Formula & Space group & Theory & Lowest q = 0 optical phonon frequency ν$_{opt}$ (minus sign if imaginary) [1/cm] \\
\hline
rhombohedral YGa$_{5}$Al$_{2}$O$_{12}$ & No. 146 & MACE-MPA-0 (machine-learned potential) & 115.9 \\